Task: estimate the LAK on r2SCAN geometries result for a Ga atom (bonded to 5 O; 3.66 Å from the defect) at an O vacancy holding one H (charge +1; as H on metal; the missing O was bonded to 3 In and 1 Zn; nearest metals In at 2.0 Å, In at 2.1 Å, Zn at 2.5 Å, In at 2.6 Å and Zn at 3.2 Å) in amorphous In-Ga-Zn-O (In:Ga:Zn = 2:1:3) (remark: such values missed their lab check; a learned potential made the glass).
Answer: ⁷¹Ga C_Q -10.7 MHz

Task: estimate the LAK on r2SCAN geometries result for a Ga atom (bonded to 4 O; 3.85 Å from the defect) at interstitial H (charge -1; as H on metal; nearest metals Zn at 1.6 Å, Zn at 1.8 Å, Ga at 3.1 Å, Ga at 3.1 Å and Zn at 3.3 Å) in amorphous Ga-Zn oxide (Ga:Zn = 1:1) (remark: such values missed their lab check; a learned potential made the glass; usually not the lowest form at this charge; the sign means little, as η is near 1).
Answer: ⁷¹Ga C_Q -7.2 MHz

Q: What does HSE06 on r2SCAN geometries give for a Ga atom (bonded to 5 O; 3.54 Å from the defect) at interstitial H (charge -1; as H on metal; nearest metals Zn at 1.7 Å, Ga at 1.7 Å, Ga at 2.8 Å, Ga at 3.0 Å and Ga at 3.4 Å) in amorphous Ga-Zn-O with Ga:Zn = 2:1 (remark: such values missed their lab check; a learned potential made the glass; usually not the lowest form at this charge)?
A: The ⁷¹Ga C_Q is -20.9 MHz.

Q: What does HSE06 on r2SCAN geometries give for a Ga atom (neighbours O at 1.82, 1.86, 1.91 and 1.94 Å; nearest metal Ga at 3.03 Å; 3.27 Å from the defect) at interstitial H (charge +1; as a hydroxyl; nearest metals Ga at 2.4 Å, Ga at 2.4 Å, Ga at 2.8 Å, Zn at 2.9 Å and Ga at 3.0 Å) in amorphous In-Ga-Zn-O (In:Ga:Zn = 1:4:1) (remark: such values missed their lab check; a learned potential made the glass)?
A: The ⁷¹Ga C_Q is 19.4 MHz and the electric field gradient asymmetry parameter is 0.22.

Q: What does HSE06 on r2SCAN geometries give for a Ga atom (bonded to 5 O at 1.83 to 2.10 Å) in amorphous Ga-Zn oxide (Ga:Zn = 5:1) (defect-free, quenched sample 8) (remark: such values missed their lab check; a learned potential made the glass; the sign means little, as η is near 1)?
A: The ⁷¹Ga C_Q is 24.7 MHz.

Task: estimate the HSE06 on r2SCAN geometries result for a Ga atom (bonded to 4 O; 3.65 Å from the defect) at interstitial H (charge -1; as H on metal; nearest metals Zn at 1.8 Å, In at 1.8 Å, Zn at 3.2 Å, Ga at 3.4 Å and Ga at 3.7 Å) in amorphous In-Ga-Zn-O (In:Ga:Zn = 4:1:1) (remark: such values missed their lab check; a learned potential made the glass; usually not the lowest form at this charge; includes a lasting rearrangement of the glass).
Answer: ⁷¹Ga C_Q 16.8 MHz

Task: estimate the r²SCAN result for a Ga atom (bonded to 5 O; 3.72 Å from the defect) at an O vacancy (charge +2; the missing O was bonded to 2 Ga; nearest metals Ga at 2.5 Å, Ga at 2.9 Å, Ga at 3.2 Å, Ga at 3.4 Å and Ga at 3.6 Å) in Ga2O3 (amorphous) (remark: such values missed their lab check; a learned potential made the glass; includes a lasting rearrangement of the glass; the sign means little, as η is near 1).
Answer: ⁷¹Ga C_Q -19.1 MHz and electric field gradient asymmetry parameter 0.92

Q: What does r²SCAN give for a Ga atom (bonded to 5 O; 2.55 Å from the defect) at interstitial H (charge -1; as a hydroxyl; nearest metals Ga at 2.6 Å, Ga at 2.6 Å, Ga at 2.8 Å, Ga at 3.4 Å and Zn at 3.4 Å) in amorphous In-Ga-Zn-O (In:Ga:Zn = 2:3:1) (remark: such values missed their lab check; a learned potential made the glass; it may ionize in a larger cell; metals trap two of the electrons, and in HSE06 such forms are almost never as stable as charge +1)?
A: The ⁷¹Ga C_Q is 8.0 MHz and the electric field gradient asymmetry parameter is 0.88.

Q: What does r²SCAN give for a Ga atom (bonded to 5 O at 1.90 to 2.03 Å) in amorphous In-Ga-Zn-O (In:Ga:Zn = 1:2:1) (no defects, quench #8) (remark: such values missed their lab check; a learned potential made the glass)?
A: The ⁷¹Ga C_Q is 5.5 MHz and the electric field gradient asymmetry parameter is 0.82.

Task: estimate the HSE06 on r2SCAN geometries result for a Ga atom (neighbours O at 1.85, 1.87 and 1.88 Å; H at 1.65 Å; nearest metal Zn at 2.97 Å; 1.65 Å from the defect) at an O vacancy holding two H (charge +2; as one H on metal and a hydroxyl; the missing O was bonded to 1 Ga and 3 Zn; nearest metals Ga at 1.7 Å, Zn at 2.1 Å, Zn at 2.3 Å, Zn at 2.9 Å and Ga at 3.4 Å) in amorphous Ga-Zn-O with Ga:Zn = 1:2 (remark: such values missed their lab check; a learned potential made the glass).
Answer: ⁷¹Ga C_Q -12.4 MHz and electric field gradient asymmetry parameter 0.55

Task: estimate the r²SCAN result for a Ga atom (bonded to 5 O; 3.20 Å from the defect) at an O vacancy (charge 0; the missing O was bonded to 2 Ga and 1 Zn; nearest metals Ga at 1.5 Å, Ga at 1.7 Å, Zn at 2.1 Å, Ga at 3.2 Å and In at 3.5 Å) in amorphous In-Ga-Zn-O (In:Ga:Zn = 10:1:1) (remark: such values missed their lab check; a learned potential made the glass; it may ionize in a larger cell).
Answer: ⁷¹Ga C_Q 22.7 MHz and electric field gradient asymmetry parameter 0.29

Task: estimate the r²SCAN result for a Ga atom (bonded to 4 O; 3.26 Å from the defect) at interstitial H (charge -1; as H on metal; nearest metals Ga at 1.5 Å, Ga at 3.0 Å, Ga at 3.0 Å, Ga at 3.2 Å and Ga at 3.3 Å) in amorphous In-Ga-O with In:Ga = 1:5 (remark: such values missed their lab check; a learned potential made the glass; usually not the lowest form at this charge).
Answer: ⁷¹Ga C_Q -12.4 MHz and electric field gradient asymmetry parameter 0.82

Task: estimate the HSE06 on r2SCAN geometries result for a Ga atom (bonded to 4 O; 2.93 Å from the defect) at an O vacancy with one H 2.2 Å away (charge -1; as H on metal; the missing O was bonded to 2 In and 1 Ga; the metals nearest to the vacant site are In at 1.4 Å, In at 1.9 Å, Ga at 2.9 Å, Zn at 3.0 Å and Ga at 3.1 Å) in amorphous InGaZnO4 with a low mass density of 5.53 g cm⁻³ (remark: such values missed their lab check; a learned potential made the glass; it may ionize in a larger cell; metals trap two of the electrons, and in HSE06 such forms are almost never as stable as charge +1).
Answer: ⁷¹Ga C_Q 15.4 MHz

Q: What does r²SCAN give for a Ga atom (bonded to 4 O at 1.81 to 1.88 Å) in amorphous In-Ga-O with In:Ga = 1:1 (no defects, quench #6) (remark: such values missed their lab check; a learned potential made the glass)?
A: The ⁷¹Ga C_Q is -14.1 MHz and the electric field gradient asymmetry parameter is 0.72.

Q: What does r²SCAN give for a Ga atom (bonded to 5 O; 3.91 Å from the defect) at an O vacancy holding two H (charge +2; as one H on metal and a hydroxyl; the missing O was bonded to 2 In and 2 Ga; nearest metals Ga at 1.7 Å, In at 2.3 Å, In at 2.4 Å, Ga at 2.6 Å and In at 3.5 Å) in amorphous In-Ga-Zn-O (In:Ga:Zn = 3:2:1) (remark: such values missed their lab check; a learned potential made the glass)?
A: The ⁷¹Ga C_Q is -10.8 MHz and the electric field gradient asymmetry parameter is 0.32.

Q: What does LAK on r2SCAN geometries give for a Ga atom (bonded to 4 O; 3.63 Å from the defect) at an O vacancy (charge +2; the missing O was bonded to 4 Zn; nearest metals Zn at 2.2 Å, Zn at 2.5 Å, Zn at 2.6 Å, Ga at 3.3 Å and Ga at 3.6 Å) in amorphous In-Ga-Zn-O (In:Ga:Zn = 1:1:2) (remark: such values missed their lab check; a learned potential made the glass)?
A: The ⁷¹Ga C_Q is 8.5 MHz.

Q: What does HSE06 on r2SCAN geometries give for a Ga atom (neighbours O at 1.80, 1.88 and 1.91 Å; H at 1.74 Å; nearest metal In at 3.21 Å; 1.74 Å from the defect) at an O vacancy holding two H (charge +2; as one H on metal and a hydroxyl; the missing O was bonded to 2 In and 1 Ga; nearest metals Ga at 1.9 Å, In at 2.2 Å, In at 2.2 Å, In at 3.4 Å and In at 3.7 Å) in amorphous In-Ga-O with In:Ga = 2:1 (remark: such values missed their lab check; a learned potential made the glass)?
A: The ⁷¹Ga C_Q is -23.8 MHz and the electric field gradient asymmetry parameter is 0.73.

Q: What does HSE06 on r2SCAN geometries give for a Ga atom (bonded to 4 O; 3.25 Å from the defect) at an O vacancy (charge +2; the missing O was bonded to 2 In and 2 Ga; nearest metals Ga at 2.3 Å, In at 2.4 Å, Ga at 2.4 Å, In at 2.4 Å and Ga at 3.3 Å) in amorphous In-Ga-O with In:Ga = 1:2 (remark: such values missed their lab check; a learned potential made the glass; the sign means little, as η is near 1)?
A: The ⁷¹Ga C_Q is 24.8 MHz.

Task: estimate the HSE06 on r2SCAN geometries result for a Ga atom (bonded to 4 O at 1.85 to 1.91 Å) in amorphous In-Ga-Zn-O (In:Ga:Zn = 3:1:1) (no defects, quench #8) (remark: such values missed their lab check; a learned potential made the glass; the sign means little, as η is near 1).
Answer: ⁷¹Ga C_Q -15.2 MHz